First-principles data

According to DFT-HSE06, Sr_Hf-Ti_Hf in baddeleyite-type hafnium dioxide (charge -1, spin 1/2, about C1 symmetry, nucleus: Hf with 7 O at 2.04 to 2.21 Å, 2.16 Å from the atom with the most spin) (remark: this charge is never the stable one) has a local spin population from Voronoi analysis of -0.006 electrons, a local p-channel spin population (PAW-sphere projection) of -0.001 electrons and an atomic d spin population ρ_d (PAW sphere) of -0.006 electrons.
According to PBEsol with a finer k-mesh on r2SCAN+rVV10 geometries, a short-circuited Mo(110)/wurtzite Al0.67Sc0.33N(0001)/Mo(110) capacitor (8 cation planes thick, ordered alloy with zigzag chains of the rarer cation, bcc Mo strained to fit the film, abrupt single-domain model, with 1/3 H added for each outermost cation at its top interface, polarized toward the top interface) (remark: not checked against measurements; includes any change in the interface's reconstruction) has an uncorrected ΔE_H vs. stoichiometric interface and H2 (0 K) of -0.65 eV per H added.
According to r2SCAN+rVV10, the reaction Si2H6(g) → SiH3* + SiH3* (dissociative adsorption; SiH3 goes to the N rest atom and SiH3 to the Al adatom) at an adatom and the nearest rest atom (bare Al and bare N) on clean AlN(000-1) surface with aluminum adatoms in a (2×2) arrangement (1.00 nm² supercell) has an interatomic distance of the newly created Si-N bond in the reaction product of 1.74 Å and an interatomic distance of the newly created Si-Al bond in the reaction product of 2.45 Å.
According to BEEF-vdW on rev-vdW-DF2 geometries, an ordered monolayer of the thiol C8H18S (R-SH → RS* + ½ H2, R = octyl) on bare Ni(111) surface (3.85 molecules per square nanometre, with 1 in the computational cell) (remark: not checked against measurements) has an energy of reaction per attached molecule starting from the unfunctionalised substrate and the gas (negative if downhill) of -1.56 eV and a φ (uncoated substrate) of 5.28 eV.
According to one-shot HSE06 on r2SCAN+rVV10 orbitals and geometries, a freestanding (101)-oriented Hf0.5Zr0.5O2 thin film 8 cation layers thick, cut from the ferroelectric orthorhombic Pca2_1 phase (polar axis: c, cation order: alternating Hf/Zr planes, biaxial strain: -3%, adsorbates: none) (remark: not checked against measurements; it may have no barrier to the lower form; only metastable; the k-mesh can miss a band edge) has an ionization energy I at the face with positive polarization charge of 5.11 eV, an ionisation energy at the polarisation's negative face of 7.61 eV, a χ (P⁺ surface) of 1.29 eV, an E_ea (negatively polarised face) of 3.78 eV and a calculated E_gap (counting any surface states) of 3.8 eV.
According to DFT-r2SCAN, a Ga atom (neighbours O at 1.84, 1.85 and 1.86 Å; H at 1.67 Å; nearest metal Zn at 2.94 Å; 1.67 Å from the defect) at an O vacancy holding one H (charge +1; as H on metal; the missing O was bonded to 3 Ga; nearest metals Ga at 1.7 Å, Ga at 1.9 Å, Ga at 2.4 Å, Ga at 3.6 Å and Ga at 3.8 Å) in amorphous In-Ga-Zn oxide (In:Ga:Zn = 1:4:1) (remark: not checked against measurements; a learned potential made the glass; without the cell's charged background, about 0.2 eV higher per unit of positive charge; with the core hole its sign may differ) has an initial-state Ga 1s core-level binding energy shift relative to the Ga average in the defect-free film of 0.60 eV and a Ga 1s binding energy shift without final-state effects, relative to the same atom in the absence of the defect of 0.72 eV.
At the rev-vdW-DF2 level, interstitial fluorine just below the ruthenium (0001) surface (least strongly bound atom of the F adlayer (5.2 nm⁻², 3 per cell), lowest-energy site at a depth of 2.15 to 4.3 Å, other adatoms remaining on the surface) (remark: metastable, as a structure with a displaced host atom lies lower) shows a Δr_max of the host atoms (due to all F in the cell) of 0.28 Å and a substrate distortion energy E_dist per cell from all fluorine atoms combined of 2.90 eV.
At the r2SCAN+rVV10 level, the band of the Si-O stretch of OH bonded to Hf and Si (one mode per cell) at the reacting site after the step O-Hf(OMe)3* + H2S → O-Hf(OMe)2(SH)* + MeOH (earlier: Hf(OMe)4 monomer binds at O-H and loses OMe as MeOH) on (101)-oriented alpha-cristobalite SiO2 with 4.9 Q3 Si-OH surface sites per nm² (1.6 nm² surface cell) (remark: the product may have lower forms) shows an average length of the bonds undergoing the stretching vibration of 1.672 Å and a Cartesian interatomic force constant along the bond of 19.4 eV/Å².
According to r2SCAN+rVV10//rev-vdW-DF2, N2 adsorbed on Mo(110) precovered with 2.3 (EtCp) per nm² (1.75 nm² cell) (remark: the same calculation in rev-vdW-DF2 missed its lab check on clean surfaces) has a chemisorption or physisorption energy (negative if bound) of -1.59 eV.
According to PBEsol on HSE06 geometries, Bi_Si-Si_i in elemental silicon (charge 0, spin 1/2, about Cs symmetry, nucleus: Si with 4 Si at 2.32 to 2.37 Å, 5.11 Å from the atom with the most spin, mean of 2 alike) (remark: the isotropic part lacks core polarization) has an isotropic part of the ²⁹Si hyperfine tensor of -40.3 MHz and a ²⁹Si anisotropic hyperfine parameter b (with A∥ = a + 2b) of -2.40 MHz.
At the DFT-r2SCAN level, an O atom (bonded to 3 In at 2.02 to 2.09 Å) in indium gallium oxide (amorphous, 3 In per 1 Ga) (sample 7, generated by quenching, no defect introduced) (remark: such values missed their lab check; a learned potential made the glass) shows a C_Q (e²qQ/h) of ¹⁷O of 5.51 MHz and a η (EFG) of 0.14.
According to ωB97X-D3(BJ), the Nb(NH2)F4 + NH3 → Nb(NH2)2F3 + HF TS (protolysis, gas phase) (reaction path with 2S+1 = 1) has an absolute frequency of the imaginary mode of 39 1/cm and a Hirshfeld charge of the first reactant fragment of -0.04 e.
At the DFT-r2SCAN level, the point defect Y_Te in α-tellurium(IV) oxide shows a d_NN(Y–O) at q = +1 of 2.21 Å and an off-centre displacement of the Y atom at charge +1 of 0.62 Å.
At the ωB97M-V//ωB97X-D3(BJ) level, the gas-phase oxidative addition RhCp + HF → RhHCpF (remark: this method missed its lab check on activation energies) shows a Δ‡H at 298 K (singlet PES, referenced to separated reactants) of 30.7 kJ/mol.
At the PBEsol ΔSCF on r2SCAN+rVV10 geometries level, an Al atom (in C4H10AlO; bonded to O and C, and to 2 N and Ga of the surface) of reacted AlMe2(OiPr) (split into C4H10AlO (on Ga and N) and CH3 (on Ga)) on bare GaN(10-10) surface (surface coverage 1.01 nm⁻²) (remark: its lab check passed, but had no case like this; its calibration, in a metal, may not carry over; other products may be lower) shows an Al 2p3/2 core-level binding energy (CLBE, from the surface's pre-adsorption vacuum level, aligned to one measured peak) of 78.81 eV.
According to HSE06 on r2SCAN geometries, an O atom (bonded to 3 Ga; 2.73 Å from the defect) at an O vacancy holding one H (charge -1; as H on metal; the missing O was bonded to 3 Ga; nearest metals Ga at 2.0 Å, Ga at 2.0 Å, Ga at 2.6 Å, Ga at 2.7 Å and Ga at 3.0 Å) in amorphous Ga2O3 (remark: such values missed their lab check; a learned potential made the glass; metals trap two of the electrons) has a C_Q (e²qQ/h) of ¹⁷O of 5.67 MHz.
At the rev-vdW-DF2 level, an ordered monolayer of the phosphonic acid C6H7O3P (R-PO(OH)2 → RPO3* + H2, R = phenyl) on bare Ir(111) surface (3.93 molecules per square nanometre, with 2 in the computational cell) (remark: not checked against measurements; a thicker slab probably binds a little more strongly) shows an energy of reaction per attached molecule starting from the unfunctionalised substrate and the gas (negative if downhill) of -1.22 eV and a monolayer formation energy per unit area from the uncoated surface and the gas (negative if favourable) of -4.8 eV/nm².
At the LAK ΔSCF on r2SCAN geometries level, a Ga atom (neighbours O at 1.86, 1.93, 2.05 and 2.11 Å; H at 1.56 Å; nearest metal Ga at 3.02 Å; 1.56 Å from the defect) at an O vacancy holding one H (charge -1; as H on metal; the missing O was bonded to 1 In and 2 Ga; nearest metals Ga at 1.6 Å, In at 1.7 Å, Ga at 2.1 Å, Ga at 3.2 Å and Ga at 3.8 Å) in amorphous In-Ga oxide (In:Ga = 1:2) (remark: not checked against measurements; a learned potential made the glass; metals trap two of the electrons, and in HSE06 such forms are almost never as stable as charge +1; without the cell's charged background, about 0.2 eV higher per unit of positive charge) shows a gallium 2p core-level binding energy minus its mean value in the film without defects of -0.44 eV.
At the B3LYP-D4/C-PCM with no outer waters level, [Mn(C3H2O4)(OH)(H2O)3]⁻ in aqueous solution (trigonal bipyramidal, sextet, ligand bound by 1 carboxyl O; ligand, in any protonation state: malonate) shows a Mn–O(carboxyl) bond length of 2.164 Å, a d(Mn–OH) of 1.991 Å, a length of the shortest Mn–OH₂ bond of 2.179 Å and a largest Mn–O_w bond distance of 2.279 Å.
At the DFT-r2SCAN level, an additional niobium atom in the amorphous Ti42Si8N50 matrix (relaxation started from the biggest holes in the network, averaged over sites) (remark: not checked against measurements; a learned potential made the glass) shows an incorporation energy with respect to bulk Nb of -0.28 eV.
At the r2SCAN+rVV10 level, the band of the antisymmetric Si-Cl stretch of Cl bonded to Si (2 modes per cell) at the reacting site after the step O-Si(SiCl3)Cl2* + H2O → O-Si(SiCl3)Cl(OH)* + HCl (earlier: Si2Cl6 binds at O-H and loses Cl as HCl; SiCl3 = trichlorosilyl) on amorphous InGaZnO4 surface with 6.9 OH groups per nm² (1.2 nm² surface cell) (remark: such values missed their lab check in r2SCAN+rVV10; one small patch, and a learned potential made the glass; the product may have lower forms) shows an intensity-weighted harmonic frequency ΣI_iω_i/ΣI_i of 577 1/cm and a harmonic freq. (deuterated, H → D) of 578 1/cm.
At the DFT-r2SCAN level, Au interstitial migration in ditungsten nitride [I41/amd, No. 141] shows a Bader charge on Au at the saddle point of -0.85 e, an Au magnetic moment at the saddle point of 0 μB, a saddle-point relaxation volume of 31.5 Å3, a minimum Au-N distance at the transition state of 2.38 Å and a minimum Au-W distance at the transition state of 2.40 Å.
At the harmonic transition-state theory on optB88-vdW//rev-vdW-DF2 level, the reaction Rh(C2H4)2(acac)* → Rh(C2H4)2* + acac* on Rh(111) precovered with 1.3 acac per nm² (1.57 nm² cell, acac: acetylacetonate) (remark: the same calculation in rev-vdW-DF2 missed its lab check on clean surfaces' barriers; any barrier to entering the layer is left out; may be too fast, as any rise to the separated fragments isn't counted) shows a log10 of the reactive sticking probability at 300 °C, assuming no blocking by the layer of 0.0.
According to DFT-PBEsol, substitutional Sb on the Ta site at the 1/2⟨111⟩ 71° mixed dislocation in tantalum metal [Im-3m, No. 229] (1/2⟨111⟩(110) slip system, dislocation line along ⟨111⟩, one defect every 8.5 Å along the dislocation) has a d_NN(Sb) in the bulk of 2.88 Å and a Löwdin atomic charge on Sb (bulk) of 0.06 e.
According to RPBE on r2SCAN geometries, vacancy-assisted Ag migration in titanium monosilicide [Pnma, No. 62] (on the Si site, paired with a V_Si, axes b < c < a) (remark: not checked against measurements) has a binding energy of the solute–vacancy pair (positive values mean binding) of 0.04 eV.
According to r2SCAN+rVV10, the band of the Si-C stretch of CH3 bonded to two Si (one mode per cell) at the reacting site after the step SiMe3(NMe2) → SiMe3* + NMe2* on pristine β-Si3N4(0001) (1.5 nm² surface cell) (remark: the product may have lower forms; less sure, as it couples to atoms that were held) has a band composition (share of the assigned motion) of 65 %.
At the DFT-PBEsol level, monoclinic Hf0.5Zr0.5O2 (P21/c) alloyed with Sc and Mo at 12.5% and 6.25% of the metal sites, respectively (zero external stress, random alloy modelled by one Hf13Zr13Sc4Mo2O64 SQS) (remark: not checked against measurements) shows a shortest axis of the pseudocubic unit cell of 5.091 Å, an intermediate-length cell edge in the pseudocubic setting of 5.177 Å and a long-axis lattice parameter of the pseudocubic cell of 5.258 Å.
According to r2SCAN+rVV10, an isolated Nb adatom at the A step of stepped Co(0001) (square microfacet) (remark: this method missed its lab check on metal adatoms) has an adsorption energy at the step foot, relative to the free atom (negative = bound) of -6.082 eV.
According to PW6B95-D3(BJ)//ωB97X-D3(BJ), the reactant complex of the gas-phase ligand exchange Sc(Me-amd)Cp2 + AlCl3 → Sc(Me-amd)CpCl + AlCpCl2 (singlet; Me-amd: N,N'-dimethylacetamidinate) (remark: not checked against measurements) has a relative enthalpy at 298 K (vs. separated reactants) of -185.2 kJ/mol.
According to r2SCAN with a full core hole, an O atom (neighbours Zn at 1.92 Å (which has 4 O), Zn at 1.95 Å (3 O), Zn at 1.98 Å (4 O), Zn at 2.05 Å (4 O); 2.71 Å from the defect) at an O vacancy (charge 0; the missing O was bonded to 1 In and 3 Zn; nearest metals Zn at 1.5 Å, Zn at 1.5 Å, In at 2.1 Å, Zn at 2.5 Å and Zn at 3.0 Å) in indium zinc oxide (amorphous, 1 In per 3 Zn) (remark: such values missed their lab check; a learned potential made the glass; it may ionize in a larger cell) has an O K-edge absorption onset shift relative to the same atom without the defect of -0.64 eV and an O K-edge absorption centroid shift relative to the same atom without the defect of -0.23 eV.
At the r2SCAN ΔSCF on r2SCAN+rVV10 geometries level, a C atom (bonded to H, O and 2 C) of intact adsorbed iPrOH on bare InP(110) surface (surface coverage 0.68 nm⁻²) (remark: its lab check passed, but had no case like this) shows a C 1s core-level binding energy (CLBE, from the surface's pre-adsorption vacuum level, aligned to one measured peak) of 291.83 eV.
At the DFT-r2SCAN level, a freestanding 0.57-nm-thick (110)-oriented thin film of copper dialuminide [I4/mcm, No. 140] (5 atomic layers, Al termination on both faces, as-cut d_12 = 1.35 Å to the subsurface Al layer, ordered F overlayer on the top face, coverage 4.9 atoms nm⁻², T = 300 K, I ∥ [001]) (remark: not checked against measurements) shows a width-normalised ballistic conductance for a chemical potential shift of +0.2 eV of 3.28 G₀/nm.